Relaxed structures from a DFT study of Cl on C's site at the Si core of the Frank partial of vacancy type in SiC (P63mc)

They can include metastable forms and reference structures, such as a clean host or a free molecule. Learned potentials proposed many of the starting structures, and made any amorphous part.

The defect in the perfect supercell (C383ClSi384, charge -1), relaxed in r2SCAN:
768
Lattice="15.992 -20.1532 0 15.992 20.1532 0 0 0 12.3107" pbc="T T T"
Si 15.999 -15.14 0.011
C 10.658 -13.224 0.002
C 15.992 -13.235 0.001
C 21.33 -13.218 0
Si 14.217 -12.591 0.003
Si 19.554 -12.587 0.001
C 8.883 -10.7 0.001
C 14.216 -10.695 0
C 19.549 -10.692 0.001
Si 10.659 -10.073 0.001
Si 15.992 -10.071 0.001
Si 21.326 -10.074 0
C 10.66 -8.186 0
C 15.992 -8.183 0.001
C 21.323 -8.185 0
Si 7.108 -7.559 0
Si 12.438 -7.555 0
Si 17.769 -7.554 0.001
Si 23.1 -7.557 0
C 7.109 -5.666 -0.001
C 12.438 -5.661 0
C 17.768 -5.66 0
C 23.099 -5.662 0
Si 5.333 -5.043 -0.001
Si 10.661 -5.038 0
Si 15.992 -5.037 0.001
Si 21.322 -5.038 0
Si 26.651 -5.044 -0.001
C 10.662 -3.15 0
C 15.992 -3.149 0
C 21.322 -3.15 0
Si 8.884 -2.518 -0.001
Si 14.214 -2.518 0
Si 19.545 -2.518 0
Si 24.873 -2.519 0
C 8.887 -0.625 -0.001
C 14.216 -0.625 0
C 19.544 -0.624 0
C 24.873 -0.625 -0.001
Si 10.661 0 0
Si 15.991 -0.001 0
Si 21.321 -0.001 0.001
Si 26.652 0.002 0.005
C 10.669 1.888 0
C 15.993 1.887 0
C 21.319 1.888 0.001
Si 7.139 2.502 -0.001
Si 12.441 2.517 0
Si 17.768 2.517 0.001
Si 23.098 2.518 0.004
Si 28.416 2.514 0.004
C 7.12 4.407 0
C 12.442 4.412 0
C 17.768 4.412 0.001
C 23.095 4.413 0.002
C 28.427 4.416 0.004
Si 5.338 5.04 0
Si 10.664 5.035 0
Si 15.992 5.034 0
Si 21.321 5.035 0.001
Si 26.647 5.037 0.005
C 10.663 6.925 0
C 15.992 6.923 0
C 21.321 6.924 0
Si 8.884 7.555 0
Si 14.215 7.552 0
Si 19.545 7.554 0
Si 24.873 7.557 0.001
C 14.215 9.447 -0.001
C 19.545 9.448 0
C 8.885 9.451 0
Si 10.66 10.071 0
Si 15.992 10.068 -0.001
Si 21.323 10.072 0
C 10.66 11.96 -0.001
C 15.992 11.956 -0.001
C 21.324 11.959 -0.001
Si 12.436 12.587 -0.001
Si 17.77 12.585 -0.001
C 13.316 -13.2 1.54
C 18.663 -13.201 1.546
Si 11.54 -12.583 1.542
Si 16.883 -12.588 1.54
C 11.545 -10.691 1.54
C 16.88 -10.693 1.538
C 22.213 -10.696 1.54
Si 7.994 -10.076 1.539
Si 13.325 -10.073 1.54
Si 18.659 -10.073 1.54
C 7.996 -8.189 1.538
C 13.326 -8.185 1.539
C 18.657 -8.184 1.539
C 23.988 -8.189 1.539
Si 9.773 -7.556 1.539
Si 15.103 -7.554 1.54
Si 20.435 -7.555 1.539
Si 25.764 -7.561 1.538
C 9.774 -5.663 1.539
C 15.103 -5.66 1.539
C 20.434 -5.66 1.539
C 25.763 -5.667 1.538
Si 7.997 -5.039 1.539
Si 13.326 -5.037 1.539
Si 18.657 -5.037 1.539
Si 23.987 -5.039 1.538
C 2.673 -3.169 1.538
C 7.998 -3.154 1.539
C 23.986 -3.151 1.539
C 29.31 -3.17 1.543
C 13.327 -3.149 1.539
C 18.657 -3.149 1.539
Si 6.221 -2.522 1.542
Si 11.549 -2.518 1.539
Si 16.88 -2.518 1.539
Si 22.21 -2.518 1.539
Si 27.531 -2.526 1.542
C 0.892 -0.673 1.542
C 6.225 -0.637 1.544
C 11.552 -0.625 1.539
C 16.88 -0.624 1.539
C 22.209 -0.624 1.539
C 27.531 -0.639 1.54
Si 2.677 -0.012 1.541
Si 7.997 0.003 1.539
Si 13.326 -0.001 1.539
Si 18.656 -0.001 1.539
Si 23.988 0.001 1.541
Si 29.302 -0.013 1.539
C 29.249 1.834 1.503
C 8.019 1.889 1.548
C 13.331 1.887 1.539
C 18.656 1.887 1.539
C 23.986 1.889 1.54
Si 4.443 2.538 1.464
Si 9.782 2.518 1.544
Si 15.104 2.517 1.539
Si 20.432 2.518 1.54
C 9.781 4.414 1.54
C 15.105 4.412 1.539
C 20.432 4.412 1.54
C 25.759 4.417 1.542
Si 7.999 5.033 1.538
Si 13.328 5.034 1.539
Si 18.657 5.035 1.539
Si 23.986 5.036 1.54
C 7.999 6.927 1.539
C 13.328 6.923 1.539
C 18.657 6.923 1.539
C 23.984 6.927 1.54
Si 6.222 7.56 1.541
Si 11.55 7.553 1.539
Si 16.88 7.553 1.539
Si 22.209 7.555 1.539
C 11.55 9.448 1.538
C 16.88 9.447 1.538
C 22.21 9.45 1.539
Si 7.997 10.075 1.539
Si 13.326 10.069 1.538
Si 18.657 10.07 1.539
C 13.326 11.957 1.538
C 18.658 11.957 1.538
Si 15.103 12.585 1.539
Si 20.436 12.589 1.538
C 15.101 14.478 1.539
C 20.438 14.481 1.538
Si 13.322 15.098 1.541
Si 18.663 15.1 1.539
C 15.086 -15.694 1.557
Si 13.305 -15.078 1.552
Si 18.678 -15.084 1.552
C 2.682 1.833 1.599
Si 25.771 2.518 1.554
C 4.463 4.439 1.553
Si 16.89 17.585 1.553
Si 14.739 -17.417 2.155
C 16.04 -18.32 3.112
Si 17.773 -17.652 3.075
C 17.767 -15.738 3.072
Si 15.996 -15.083 3.098
C 10.65 -13.212 3.08
C 15.996 -13.201 3.086
C 21.33 -13.213 3.084
Si 14.213 -12.586 3.084
Si 19.553 -12.584 3.085
C 8.879 -10.696 3.079
C 14.214 -10.692 3.08
C 19.548 -10.69 3.081
Si 10.658 -10.073 3.08
Si 15.993 -10.072 3.079
Si 21.326 -10.074 3.079
C 10.66 -8.185 3.079
C 15.992 -8.183 3.079
C 21.323 -8.184 3.078
Si 7.108 -7.559 3.078
Si 12.438 -7.555 3.079
Si 17.769 -7.554 3.078
Si 23.1 -7.557 3.078
C 7.11 -5.666 3.078
C 12.438 -5.661 3.078
C 17.769 -5.659 3.078
C 23.099 -5.662 3.077
Si 5.333 -5.044 3.078
Si 10.661 -5.037 3.078
Si 15.992 -5.037 3.078
Si 21.322 -5.037 3.078
Si 26.65 -5.046 3.078
C 5.334 -3.161 3.079
C 10.662 -3.151 3.078
C 26.648 -3.162 3.078
C 15.992 -3.149 3.078
C 21.322 -3.149 3.078
Si 3.561 -2.525 3.081
Si 8.885 -2.517 3.078
Si 14.215 -2.518 3.078
Si 19.545 -2.518 3.078
Si 24.875 -2.518 3.078
C 3.559 -0.639 3.078
C 8.888 -0.625 3.078
C 14.216 -0.625 3.078
C 19.544 -0.624 3.078
C 24.874 -0.625 3.078
C 30.201 -0.633 3.078
Si 5.333 0.014 3.072
Si 10.662 0 3.079
Si 15.992 -0.001 3.078
Si 21.322 -0.001 3.078
Si 26.653 0.013 3.081
C 5.345 1.897 3.067
C 10.672 1.887 3.081
C 15.993 1.887 3.078
C 21.319 1.887 3.078
C 26.655 1.897 3.09
Si 7.11 2.517 3.078
Si 12.443 2.517 3.079
Si 17.768 2.517 3.078
Si 23.098 2.516 3.079
Si 28.499 2.545 3.108
C 7.119 4.416 3.08
C 12.443 4.412 3.078
C 17.769 4.412 3.078
C 23.096 4.413 3.079
C 28.403 4.443 3.086
Si 5.343 5.046 3.085
Si 10.664 5.035 3.078
Si 15.992 5.034 3.078
Si 21.322 5.035 3.079
Si 26.639 5.049 3.084
C 10.664 6.925 3.078
C 15.992 6.923 3.078
C 21.321 6.924 3.078
Si 8.885 7.555 3.078
Si 14.215 7.553 3.077
Si 19.545 7.554 3.078
Si 24.87 7.563 3.079
C 14.215 9.447 3.077
C 19.545 9.448 3.078
C 8.885 9.451 3.078
Si 10.661 10.072 3.078
Si 15.992 10.069 3.077
Si 21.322 10.073 3.078
C 10.66 11.96 3.077
C 15.992 11.956 3.077
C 21.323 11.96 3.078
Si 12.437 12.587 3.078
Si 17.77 12.587 3.078
C 12.435 14.48 3.079
C 17.769 14.48 3.077
Si 15.991 15.098 3.08
C 15.989 16.983 3.082
Si 14.212 17.628 3.079
Si 15.993 20.141 3.084
Si 15.036 -17.613 4.562
C 15.105 -15.713 4.636
Si 13.323 -15.11 4.619
Si 18.66 -15.119 4.613
C 13.323 -13.217 4.622
C 18.66 -13.222 4.618
Si 11.546 -12.591 4.618
Si 16.887 -12.583 4.624
C 11.548 -10.695 4.618
C 16.883 -10.689 4.62
C 22.214 -10.695 4.619
Si 7.994 -10.076 4.618
Si 13.326 -10.073 4.619
Si 18.66 -10.07 4.619
C 7.995 -8.189 4.618
C 13.326 -8.184 4.618
C 18.658 -8.182 4.618
C 23.988 -8.188 4.616
Si 9.772 -7.556 4.618
Si 15.103 -7.554 4.617
Si 20.435 -7.554 4.617
Si 25.764 -7.561 4.616
C 9.773 -5.662 4.617
C 15.103 -5.66 4.617
C 20.434 -5.66 4.616
C 25.763 -5.667 4.617
Si 7.996 -5.038 4.617
Si 13.326 -5.037 4.617
Si 18.657 -5.037 4.617
Si 23.987 -5.039 4.616
C 2.667 -3.161 4.616
C 7.997 -3.152 4.616
C 23.986 -3.152 4.616
C 29.315 -3.159 4.616
C 13.327 -3.15 4.617
C 18.657 -3.149 4.617
Si 6.22 -2.516 4.615
Si 11.55 -2.518 4.617
Si 16.88 -2.518 4.617
Si 22.21 -2.518 4.617
Si 27.536 -2.524 4.614
C 0.891 -0.641 4.616
C 6.22 -0.625 4.614
C 11.553 -0.625 4.617
C 16.88 -0.625 4.617
C 22.207 -0.625 4.617
C 27.53 -0.638 4.616
Si 2.666 0.004 4.61
Si 7.996 0.002 4.617
Si 13.327 -0.001 4.617
Si 18.656 -0.001 4.617
Si 23.985 0.001 4.615
Si 29.303 -0.008 4.633
C 2.673 1.891 4.619
C 8.006 1.889 4.619
C 13.332 1.887 4.617
C 18.656 1.887 4.617
C 23.978 1.888 4.62
Si 4.452 2.517 4.605
Si 9.777 2.517 4.618
Si 15.105 2.517 4.617
Si 20.432 2.517 4.617
Si 25.759 2.518 4.613
C 4.447 4.418 4.617
C 9.78 4.413 4.618
C 15.106 4.412 4.617
C 20.432 4.412 4.617
C 25.754 4.417 4.622
Si 8 5.035 4.617
Si 13.329 5.034 4.617
Si 18.657 5.035 4.617
Si 23.983 5.037 4.62
C 8 6.928 4.618
C 13.328 6.923 4.616
C 18.657 6.923 4.617
C 23.983 6.927 4.618
Si 6.223 7.562 4.619
Si 11.55 7.554 4.616
Si 16.88 7.553 4.616
Si 22.209 7.556 4.618
C 11.55 9.449 4.616
C 16.881 9.446 4.616
C 22.209 9.45 4.617
Si 7.997 10.076 4.617
Si 13.326 10.07 4.616
Si 18.657 10.07 4.616
C 13.326 11.957 4.616
C 18.658 11.957 4.616
Si 15.102 12.586 4.616
Si 20.435 12.591 4.617
C 15.101 14.479 4.617
C 20.435 14.483 4.616
Si 13.325 15.107 4.616
Si 18.659 15.108 4.616
Si 16.883 17.626 4.62
C 29.274 1.845 4.678
Si 15.989 -20.144 6.144
C 15.98 -18.259 6.138
Si 17.763 -17.635 6.145
C 17.77 -15.734 6.155
Si 15.997 -15.103 6.16
C 10.658 -13.225 6.157
C 15.997 -13.21 6.163
C 21.327 -13.223 6.155
Si 14.217 -12.59 6.157
Si 19.55 -12.594 6.155
C 8.883 -10.701 6.156
C 14.216 -10.694 6.158
C 19.548 -10.696 6.156
Si 10.66 -10.075 6.156
Si 15.993 -10.072 6.158
Si 21.325 -10.073 6.155
C 10.661 -8.187 6.156
C 15.992 -8.183 6.157
C 21.322 -8.184 6.155
Si 7.107 -7.558 6.156
Si 12.438 -7.555 6.156
Si 17.769 -7.553 6.156
Si 23.099 -7.557 6.155
C 7.108 -5.664 6.155
C 12.438 -5.661 6.156
C 17.768 -5.659 6.156
C 23.098 -5.662 6.155
Si 5.331 -5.04 6.154
Si 10.661 -5.037 6.156
Si 15.992 -5.037 6.156
Si 21.322 -5.037 6.155
Si 26.651 -5.042 6.154
C 5.332 -3.153 6.154
C 10.662 -3.151 6.155
C 26.649 -3.156 6.155
C 15.992 -3.149 6.156
C 21.321 -3.15 6.155
Si 3.556 -2.518 6.153
Si 8.885 -2.517 6.155
Si 14.215 -2.518 6.155
Si 19.545 -2.518 6.155
Si 24.873 -2.519 6.155
C 3.554 -0.626 6.152
C 8.888 -0.625 6.155
C 14.217 -0.625 6.155
C 19.543 -0.625 6.156
C 24.87 -0.626 6.156
C 30.21 -0.639 6.157
Si 5.333 0.005 6.154
Si 10.662 0 6.155
Si 15.992 -0.001 6.155
Si 21.32 -0.001 6.155
Si 26.647 0.001 6.151
C 5.334 1.891 6.156
C 10.67 1.887 6.155
C 15.994 1.887 6.155
C 21.315 1.887 6.156
C 26.626 1.889 6.164
Si 7.11 2.515 6.156
Si 12.442 2.517 6.155
Si 17.769 2.517 6.156
Si 23.092 2.518 6.155
Si 28.404 2.502 6.167
C 7.112 4.414 6.155
C 12.443 4.412 6.155
C 17.769 4.412 6.156
C 23.093 4.413 6.158
C 28.421 4.408 6.16
Si 5.332 5.035 6.154
Si 10.665 5.035 6.155
Si 15.993 5.034 6.155
Si 21.319 5.036 6.157
Si 26.649 5.035 6.156
C 10.665 6.925 6.155
C 15.992 6.923 6.155
C 21.32 6.924 6.156
Si 8.887 7.556 6.155
Si 14.215 7.553 6.155
Si 19.545 7.554 6.156
Si 24.875 7.557 6.156
C 14.216 9.447 6.155
C 19.545 9.448 6.155
C 8.887 9.452 6.155
Si 10.662 10.072 6.155
Si 15.992 10.069 6.155
Si 21.322 10.073 6.155
C 10.661 11.961 6.155
C 15.992 11.956 6.154
C 21.323 11.96 6.155
Si 12.437 12.589 6.154
Si 17.769 12.588 6.154
C 12.435 14.483 6.154
C 17.768 14.481 6.154
Si 15.992 15.104 6.154
C 15.991 16.988 6.153
Si 14.217 17.627 6.154
Si 15.093 -17.634 7.647
C 15.099 -15.736 7.695
Si 13.321 -15.116 7.69
Si 18.664 -15.117 7.691
C 13.325 -13.224 7.695
C 18.661 -13.222 7.695
Si 11.548 -12.595 7.694
Si 16.887 -12.586 7.696
C 11.549 -10.699 7.695
C 16.883 -10.692 7.698
C 22.215 -10.694 7.692
Si 7.995 -10.078 7.694
Si 13.326 -10.074 7.695
Si 18.66 -10.071 7.694
C 7.996 -8.19 7.694
C 13.326 -8.186 7.695
C 18.657 -8.182 7.694
C 23.988 -8.188 7.694
Si 9.773 -7.556 7.695
Si 15.103 -7.554 7.695
Si 20.434 -7.554 7.694
Si 25.764 -7.56 7.693
C 9.773 -5.663 7.694
C 15.103 -5.66 7.695
C 20.434 -5.66 7.694
C 25.763 -5.666 7.693
Si 7.996 -5.038 7.694
Si 13.326 -5.037 7.695
Si 18.657 -5.037 7.695
Si 23.986 -5.039 7.693
C 2.666 -3.159 7.69
C 7.997 -3.152 7.693
C 23.985 -3.152 7.693
C 29.315 -3.16 7.691
C 13.327 -3.15 7.694
C 18.657 -3.149 7.695
Si 6.22 -2.516 7.693
Si 11.55 -2.518 7.694
Si 16.88 -2.518 7.695
Si 22.209 -2.519 7.694
Si 27.538 -2.522 7.691
C 0.888 -0.63 7.687
C 6.221 -0.625 7.693
C 11.553 -0.625 7.693
C 16.88 -0.625 7.695
C 22.206 -0.626 7.695
C 27.536 -0.627 7.692
Si 2.668 0.005 7.693
Si 7.996 0.002 7.693
Si 13.327 -0.001 7.694
Si 18.656 -0.001 7.695
Si 23.982 -0.001 7.693
Si 29.313 -0.002 7.683
C 2.665 1.892 7.682
C 8.006 1.889 7.692
C 13.332 1.887 7.693
C 18.655 1.887 7.695
C 23.971 1.887 7.697
C 29.305 1.888 7.699
Si 4.45 2.518 7.706
Si 9.776 2.517 7.693
Si 15.105 2.517 7.694
Si 20.43 2.517 7.695
Si 25.743 2.519 7.691
C 4.448 4.418 7.694
C 9.78 4.413 7.693
C 15.106 4.412 7.694
C 20.431 4.412 7.695
C 25.755 4.415 7.697
Si 8.001 5.035 7.693
Si 13.329 5.034 7.694
Si 18.656 5.035 7.695
Si 23.982 5.037 7.695
C 8.001 6.928 7.692
C 13.328 6.923 7.694
C 18.656 6.923 7.695
C 23.985 6.926 7.695
Si 6.224 7.563 7.691
Si 11.55 7.554 7.694
Si 16.88 7.553 7.694
Si 22.209 7.555 7.695
C 11.55 9.449 7.694
C 16.881 9.446 7.694
C 22.21 9.45 7.694
Si 7.998 10.076 7.693
Si 13.326 10.069 7.693
Si 18.657 10.07 7.694
C 13.326 11.957 7.693
C 18.658 11.957 7.693
Si 15.102 12.585 7.692
Si 20.435 12.591 7.693
C 15.1 14.477 7.69
C 20.434 14.484 7.693
Si 13.324 15.106 7.691
Si 18.658 15.108 7.691
Si 16.882 17.628 7.685
C 15.983 -18.273 9.195
Si 17.777 -17.641 9.222
C 17.771 -15.737 9.234
Si 16.004 -15.103 9.218
C 10.658 -13.224 9.234
C 15.993 -13.219 9.235
C 21.331 -13.211 9.226
Si 14.215 -12.593 9.232
Si 19.554 -12.583 9.227
C 8.883 -10.701 9.233
C 14.215 -10.698 9.234
C 19.549 -10.69 9.231
Si 10.661 -10.076 9.233
Si 15.993 -10.073 9.235
Si 21.326 -10.073 9.232
C 10.661 -8.188 9.233
C 15.991 -8.184 9.234
C 21.324 -8.184 9.233
Si 7.108 -7.559 9.233
Si 12.438 -7.555 9.234
Si 17.769 -7.554 9.233
Si 23.1 -7.557 9.233
C 7.109 -5.667 9.232
C 12.438 -5.661 9.233
C 17.768 -5.66 9.233
C 23.099 -5.662 9.233
Si 5.333 -5.044 9.23
Si 10.661 -5.038 9.233
Si 15.991 -5.037 9.233
Si 21.322 -5.038 9.233
Si 26.65 -5.043 9.231
C 5.334 -3.161 9.229
C 10.663 -3.151 9.233
C 26.649 -3.155 9.23
C 15.992 -3.149 9.233
C 21.321 -3.15 9.233
Si 3.562 -2.525 9.224
Si 8.885 -2.518 9.232
Si 14.215 -2.518 9.233
Si 19.544 -2.519 9.233
Si 24.872 -2.521 9.232
C 3.56 -0.639 9.224
C 8.889 -0.626 9.231
C 14.216 -0.625 9.233
C 19.543 -0.625 9.234
C 24.87 -0.627 9.233
C 30.201 -0.635 9.226
Si 5.334 0.015 9.235
Si 10.663 0 9.232
Si 15.991 -0.001 9.233
Si 21.319 -0.001 9.234
Si 26.645 -0.003 9.229
C 5.341 1.898 9.244
C 10.672 1.887 9.23
C 15.993 1.887 9.233
C 21.315 1.887 9.235
C 26.629 1.886 9.23
Si 7.108 2.517 9.233
Si 12.443 2.517 9.231
Si 17.768 2.517 9.234
Si 23.09 2.518 9.235
Si 28.393 2.521 9.21
C 7.119 4.417 9.23
C 12.443 4.412 9.232
C 17.768 4.412 9.234
C 23.094 4.413 9.235
C 28.419 4.416 9.234
Si 5.344 5.048 9.225
Si 10.664 5.035 9.232
Si 15.992 5.034 9.233
Si 21.32 5.036 9.234
Si 26.643 5.04 9.233
C 10.664 6.925 9.232
C 15.992 6.923 9.233
C 21.321 6.924 9.233
Si 8.885 7.555 9.233
Si 14.215 7.553 9.233
Si 19.545 7.554 9.233
Si 24.874 7.558 9.234
C 14.215 9.447 9.232
C 19.546 9.448 9.232
C 8.885 9.451 9.232
Si 10.661 10.071 9.232
Si 15.992 10.069 9.232
Si 21.323 10.072 9.232
C 10.66 11.96 9.232
C 15.992 11.956 9.231
C 21.323 11.96 9.232
Si 12.436 12.587 9.23
Si 17.77 12.587 9.231
C 12.434 14.48 9.229
C 17.769 14.48 9.23
Si 15.99 15.096 9.225
C 15.987 16.982 9.22
Si 14.211 17.621 9.226
Si 15.986 20.138 9.214
Si 14.958 -17.555 10.521
C 0.892 -0.676 10.745
C 2.668 1.834 10.696
C 29.282 1.88 10.75
Si 16.891 17.581 10.746
C 15.092 -15.735 10.758
Si 13.304 -15.102 10.777
Si 18.68 -15.079 10.759
C 13.324 -13.22 10.774
C 18.664 -13.199 10.764
Si 11.545 -12.592 10.774
Si 16.883 -12.591 10.776
C 11.548 -10.698 10.773
C 16.88 -10.695 10.774
C 22.213 -10.696 10.771
Si 7.995 -10.078 10.772
Si 13.327 -10.074 10.773
Si 18.659 -10.073 10.772
C 7.996 -8.19 10.772
C 13.326 -8.186 10.772
C 18.657 -8.184 10.772
C 23.988 -8.188 10.771
Si 9.773 -7.556 10.772
Si 15.103 -7.554 10.773
Si 20.434 -7.555 10.772
Si 25.764 -7.561 10.771
C 9.774 -5.663 10.771
C 15.103 -5.66 10.772
C 20.434 -5.661 10.772
C 25.763 -5.666 10.77
Si 7.997 -5.039 10.771
Si 13.326 -5.037 10.772
Si 18.657 -5.037 10.772
Si 23.987 -5.039 10.771
C 2.674 -3.17 10.766
C 7.999 -3.154 10.771
C 23.986 -3.151 10.771
C 29.309 -3.171 10.762
C 13.327 -3.15 10.772
C 18.657 -3.149 10.772
Si 6.221 -2.522 10.766
Si 11.549 -2.518 10.772
Si 16.88 -2.519 10.772
Si 22.209 -2.519 10.772
Si 27.533 -2.526 10.769
C 6.226 -0.637 10.763
C 11.552 -0.625 10.771
C 16.88 -0.625 10.772
C 22.207 -0.625 10.772
C 27.535 -0.63 10.77
Si 2.675 -0.012 10.757
Si 7.997 0.002 10.77
Si 13.326 -0.001 10.772
Si 18.656 -0.001 10.773
Si 23.984 -0.001 10.773
Si 29.308 -0.017 10.758
C 8.019 1.889 10.761
C 13.331 1.887 10.772
C 18.655 1.887 10.773
C 23.978 1.887 10.772
Si 4.437 2.545 10.849
Si 9.782 2.518 10.767
Si 15.104 2.517 10.772
Si 20.431 2.518 10.774
Si 25.752 2.519 10.776
C 4.464 4.443 10.755
C 9.781 4.414 10.771
C 15.105 4.412 10.772
C 20.432 4.412 10.773
C 25.759 4.415 10.774
Si 7.999 5.033 10.773
Si 13.328 5.034 10.772
Si 18.656 5.035 10.773
Si 23.983 5.037 10.774
C 7.999 6.927 10.771
C 13.328 6.923 10.772
C 18.656 6.923 10.772
C 23.985 6.926 10.773
Si 6.223 7.56 10.77
Si 11.55 7.553 10.772
Si 16.88 7.553 10.772
Si 22.209 7.555 10.772
C 11.55 9.448 10.771
C 16.88 9.447 10.771
C 22.21 9.45 10.772
Si 7.997 10.075 10.771
Si 13.326 10.069 10.771
Si 18.657 10.07 10.771
C 13.325 11.957 10.77
C 18.658 11.957 10.771
Si 15.102 12.584 10.77
Si 20.436 12.589 10.771
C 15.101 14.477 10.768
C 20.438 14.481 10.771
Si 13.321 15.096 10.766
Si 18.663 15.099 10.769
Cl 15.986 -18.302 12.299
C 17.795 -15.695 12.306
C 5.334 -3.157 12.309
C 26.649 -3.157 12.309
Si 3.559 -2.524 12.308
C 30.182 -0.675 12.301
C 3.56 -0.632 12.305
Si 5.357 -0.007 12.308
C 5.413 1.846 12.309
C 26.639 1.89 12.307
Si 2.504 2.738 12.304
C 12.436 14.481 12.309
C 17.771 14.478 12.309
Si 15.991 15.09 12.308
C 15.989 16.982 12.306
Si 14.189 17.581 12.307
Si 15.988 19.81 12.3
